Computed values

| formula | space group | theory | remark | electron effective mass m* [m₀] |
|---|---|---|---|---|
| PbHfS3 | #221 | HLE16 | doubtful | 0.34 |